{"formula": "zinc-blende CdS", "sg": "F-43m", "case": "(110) surface, 6.2 Å film", "xc": "DFT (PBE)", "ionization potential [eV]": 5.8, "observed": "CdS (phase not stated): ionisation energy = 6.7 eV (single crystal, (110) face, 1x1 surface)"}
{"formula": "ScAl3O6(10-10) surface", "sg": "P-3m1, no. 164", "case": "thickness t = 5.4 Å", "xc": "HSE06 hybrid DFT", "calculated smallest direct gap [eV]": 4.634}
{"formula": "TiCrC2(11-20) surface", "sg": "R-3m, no. 166", "case": "thickness t = 5.9 Å", "xc": "DFT (PBEsol)", "remark": "doubtful", "work function [eV]": 4.4}
{"formula": "GaInAsSb", "sg": "P3m1, no. 156", "case": "neutral indium antisite on the antimony site (next to 3 Ga and 1 In), 36-atom supercell", "xc": "DFT (PBE)", "mean outward shift of the defect site's first shell of neighbours [Å]": -0.038, "largest shift of a host atom [Å]": 0.053}
{"formula": "germanium monosulfide (GeS)", "sg": "R3m, no. 160", "case": "neutral sulfur vacancy, 32-atom supercell", "xc": "HSE06@PBE", "calculated widest gap near the Fermi level [eV]": 0.555, "calculated gap between filled and empty levels [eV]": 0.555, "observed": "undoped GeS (B16, Pnma): band gap = 1.77 eV"}
{"formula": "PdAu", "sg": "P4/nmm, no. 129", "xc": "DFT (PBE)", "lattice constant a [Å]": 2.870, "lattice constant c [Å]": 8.070, "density [g/cm³]": 15.16, "mean distance to the nearest neighbour [Å]": 2.822, "shortest distance between two atoms [Å]": 2.788}
{"formula": "B2 AlPd(110) surface", "case": "thickness t = 4.3 Å", "xc": "MEAM (force field)", "surface energy [J/m²]": 1.4}
{"formula": "TiCoNi2Al2", "sg": "Amm2", "case": "(010) surface, 8.1 Å film", "xc": "DFT-LDA", "work function [eV]": 4.8}
{"formula": "Mo6PtAl", "sg": "Pm-3", "case": "neutral Pt-on-Al antisite, 32-atom cell, from the pure elements", "xc": "SevenNet-0 (machine-learned potential)", "formation energy [eV]": 0.3}
{"formula": "Cs2SnPbF6", "sg": "P4/mmm, no. 123", "xc": "DFT (PBE)", "remark": "doubtful: it includes the strain energy of another functional's geometry", "energy of mixing from CsPbF3 and CsSnF3 in the Pm-3m structure [meV/atom]": 0.561}
{"formula": "anatase (titanium dioxide)", "case": "(110) face, thickness t = 6.7 Å", "xc": "DFT (PBEsol)", "calculated band gap [eV]": 2.3, "observed": "bulk TiO2 (anatase, I41/amd): band gap = 3.2 eV (bulk value)"}
{"formula": "Sn3Si5", "sg": "I-42m, no. 121", "xc": "PET-OMAD-S (machine-learned potential)", "volume [Å³ per atom]": 20}